Calculated properties

DFT (PBEsol) gives Cu2SO3 (P21/c, #14) ((010) plane strained biaxially by -0.8%) (remark: doubtful) a reciprocal of the direction-averaged inverse hole effective mass of 4.206 m₀.
rev-vdW-DF2 predicts that Mn2GeCl6 (P-31m, #162) (remark: doubtful) has a reciprocal of the direction-averaged inverse hole effective mass of 1.561 m₀.
DFT (PBEsol) gives Au2GeO3 (Cc, #9) (remark: doubtful) a reciprocal of the direction-averaged inverse hole effective mass of 1.480 m₀.
r2SCAN meta-GGA predicts that LaSeO (Cmce, #64) (remark: doubtful) has a reciprocal of the direction-averaged inverse hole effective mass of 0.599 m₀.
r2SCAN meta-GGA predicts that Cs2NaAlI6 (P-3m1) has a reciprocal of the direction-averaged inverse hole effective mass of 1.125 m₀.
DFT-LDA predicts that cesium tetrafluoromanganate(II) (Cs2MnF4) (I4/mmm, #139) (remark: not the ground state) has a reciprocal of the direction-averaged inverse hole effective mass of 1.164 m₀ and a largest local spin magnetic moment μ_spin of 4.527 μ_B.
r2SCAN meta-GGA predicts that Mg3Y2O6 (R3m, #160) (remark: doubtful) has a reciprocal of the direction-averaged inverse hole effective mass of 4.130 m₀.
vdW-DF-C09 gives NaTlO (Pmmn, #59) a reciprocal of the direction-averaged inverse hole effective mass of 0.696 m₀.
r2SCAN meta-GGA gives MgZnSe2 (P3m1) (+3% uniaxial strain along [0001]) a reciprocal of the direction-averaged inverse hole effective mass of 0.444 m₀, a total energy per atom referenced to zero strain of 5.564 meV/atom and a uniaxial stress σ (positive in tension) of 2.530 GPa.
DFT-LDA predicts that 3R-molybdenum diselenide ([0001] axis strained by +2%, remaining dimensions unchanged) has a reciprocal of the direction-averaged inverse hole effective mass of 1.087 m₀. Experiment gives MoSe2 (phase not stated) a hole mass of 0.75 m_e (monolayer, spin-resolved, heavier of two spin-split valence bands).
HSE12 gives Ca2CrO3I (P4/nmm) (on the lattice of Ca2CrO3Br) a reciprocal of the direction-averaged inverse hole effective mass of 1.429 m₀ and a largest local spin magnetic moment μ_spin of 2.492 μ_B.
r²SCAN+D3(BJ) gives C10H14O4Pt (P-1) (remark: doubtful) a reciprocal of the direction-averaged inverse hole effective mass of 2.341 m₀.